Simulation summary

Crystal  Symmetry  Theory  GH [GPa]  Hill Young's modulus EH [GPa]  C11 [GPa]  C12 [GPa]  C13 [GPa]  C33 [GPa]
ZrV2C2  R-3m  SevenNet-0 (machine-learned potential)  89.56  231.8  299.4  112.4  139.7  311.7